Compound & Case & Method & Remark & Shortest F–In bond [angstrom] & max. F-In bond distance [angstrom] \\
\hline
fluorinated cubic In2O3(111) (bixbyite structure, θ_F = 10.1 nm⁻²) & surface F atom (bonded to 2 In; 0.5 Å below the surface's top heavy atom; one of 9 alike) & r2SCAN+rVV10 & one of several forms of this termination & 2.12 & 2.21 \\